crystal & method & heat of formation [eV atom⁻¹] & observed \\
\hline
SmAlO₃ perovskite & B3LYP & -3.59 & formation enthalpy = -1790 kJ/mol, or -3.7104 eV/atom (perovskite, 298 K) \\